DFT results

orthorhombic antiperovskite Ba$_{3}$SiO(100) surface was studied in r2SCAN, where its semilocal ionisation potential IP = E$_{vac}$ − E$_{V}$ equals 1.68 eV and its electron affinity (semilocal DFT) equals 1.18 eV.